According to phonons at Γ and the response to a field (r²SCAN+rVV10), monoclinic Se11S in P2 (temperature: 600, bands: hse06, carriers: holes, doping: 19) has a static dielectric constant εs (AMSET input) of 11.1 and an effective phonon energy for polar optical scattering of 17 meV. According to phonons at Γ and the response to a field (r²SCAN+rVV10), rhombohedral Cs2NaPd3IrTe6 in R-3m (temperature: 300, bands: hse06, carriers: holes, doping: 19) has a static dielectric constant εs (AMSET input) of 13.0 and an effective phonon energy for polar optical scattering of 12 meV. At the phonons at Γ and the response to a field (r²SCAN) level, tetragonal CdSiSb2 in I-42d (temperature: 600, bands: hse06, carriers: electrons, doping: 19) shows a static dielectric constant εs (AMSET input) of 16.3 and an effective phonon energy for polar optical scattering of 17 meV. At the phonons at Γ and the response to a field (r²SCAN+rVV10) level, monoclinic AuAsTe in C2/c (temperature: 600, bands: hse06, carriers: electrons, doping: 19) shows a static dielectric constant εs (AMSET input) of 32.4 and an effective phonon energy for polar optical scattering of 15 meV.